Na3V6N11 [P4bm, #100], biaxially strained by +1.2% in the (100) plane by PET-MAD-S 1.6 (machine-learned potential) → strain energy 1.160 meV atom⁻¹, mean in-plane normal stress in the tension-positive convention 1.111 GPa
In2Au2O3S3 [C2, #5] by PBE → mean atomic volume 19.0 Å³ per atom
NbOS, 2D sheet, -2.4% in-plane biaxial strain by PET-OMat-S (machine-learned potential) → strain energy 18.18 meV atom⁻¹, avg. in-plane σ2D (tension > 0) -4.316 N/m
RuCo2Al [Fm-3m, #225] by PBEsol (remark: without LO-TO splitting) → highest optical phonon frequency at Γ 324 cm-1
Mo6Fe11B5 [C2/m, #12] by PBE → length of lattice vector a 11.03 Å, b lattice parameter 7.635 Å, c-axis length 6.657 Å, β (conventional cell) 120.4 °
ordered InAs0.5P0.5 [P-4m2, #115] by PBE0 → calculated direct band gap 1.281 eV
Ba2SmCu3O7 [Pmmm, #47] by PBEsol → net spin moment 0.35 μB per atom
Ag3Cu3Sn2 [Pm, #6], applied [010]–[100] shear of +3% by PW91 → density of electronic states g(E) within roughly 0.2 eV on either side of the Fermi level 0.285 states/eV per atom
GeBi2Se2Te2 [I-4m2, #119] by r²SCAN → formation enthalpy -0.12 eV per atom
PbSe, 2D sheet, +1% in-plane biaxial strain by LDA (remark: without LO-TO splitting) → highest optical phonon frequency at Γ 180 cm-1
Sr3HfTi2O9 [P4/mmm], +1.2% uniaxial strain along [001] by r²SCAN → length of lattice vector a 3.984 Å, c-axis length 12.03 Å, crystallographic density Dx 5.920 g cm⁻³, nearest-neighbor distance averaged over all atoms 2.136 Å, shortest O–X distance (X in the first shell) 1.946 Å, maximum distance from O to its first-shell neighbors 2.106 Å
InGa3Se4 [P3m1], -1.5% biaxial strain in the (0001) plane by PBE+D3(BJ) → mean atomic volume 25.0 Å³ per atom